formula & symmetry & functional & lowest q = 0 optical phonon frequency ν$_{opt}$ (minus sign if imaginary) [cm^-1] \\
\hline
tetragonal RbMgTlF$_{4}$ & #107 & SevenNet-l3i5 (machine-learned potential) & 50.43 \\